Computed values

We ran r2SCAN on ZnSeF in C2 and found that its a-axis length is 8.451 Å, its lattice parameter b is 6.362 Å, its lattice parameter c is 5.933 Å, its volumetric mass density is 4.309 g/cc, its avg. NN distance rNN is 2.085 Å and its average distance from Se to its 3 nearest neighbors is 2.417 Å. We ran AM05 on ordered Cd0.25Zn0.75Se0.5Te0.5 in Pm and found that its atomic volume is 27 Å3/atom. We ran HISS on WSi5C6 in P3m1 and found that its atomic volume is 11 Å3/atom. When BaSrZn4In2Ga2 in Amm2 is calculated with r2SCAN, the E_f is -0.4 eV/atom. When W2MnSe4Te2 in P3m1 is calculated with rVV10 (remark: not the ground state), the E_f is -0.3 eV/atom. When the Mg-La-Cu-Au compound MgLaCuAu in R3m is calculated with HSE06, the theoretical bandgap energy is 0.0 eV. When RbKLiBi in P21/m is calculated with HISS, the polycrystalline longitudinal sound velocity is 2.533 km s⁻¹, the transverse sound velocity vt of the polycrystalline aggregate is 1.438 km s⁻¹ and the θD^el is 139.8 K. When KOsF6 in R-3m is calculated with HSE12 (remark: without LO-TO splitting), the highest-frequency Γ mode without LO–TO splitting is 707 1/cm. When Li2BaSnTe2Se2 in Fmm2 is calculated with PET-OMat-S (machine-learned potential), the G_VRH is 12.08 GPa, the E_VRH is 31.24 GPa, the ν (Hill average) is 0.293, the polycrystalline longitudinal sound velocity is 3.011 km s⁻¹, the transverse sound velocity vt of the polycrystalline aggregate is 1.628 km s⁻¹ and the θD^el is 172.0 K. We ran HSE06 on HgAsP in R3m and found that its theoretical bandgap energy is 0.6 eV. We ran rev-vdW-DF2 on the Cu-Pt-Zn compound CuPt2Zn in I-4m2 and found that its atomic volume is 14 Å3/atom. We ran PBEsol on sodium magnesium titanium telluride (Na2MgTiTe4) in P2/m (remark: without LO-TO splitting) and found that its highest-frequency Γ mode without LO–TO splitting is 245 1/cm. When ordered Hg0.8Zn0.2S in I-4m2 ([100] axis strained by +1%, remaining dimensions unchanged) is calculated with PBEsol, the strain energy is 0.684 meV per atom and the σ_uniaxial (tensile > 0) is 0.912 GPa. We ran r2SCAN on the Ta-V-Rh compound Ta3VRh4 in I4/mmm and found that its E_f is -0.5 eV/atom. When GeBi2Te4 in R3m is calculated with LDA (remark: doubtful: the gap is so narrow that the bands may be inverted), the CBM effective mass is 0.16 m_0. When ordered Hf0.5Ti0.5PtW in Imm2 is calculated with PET-OMat-S (machine-learned potential), the atomic volume is 17 Å3/atom.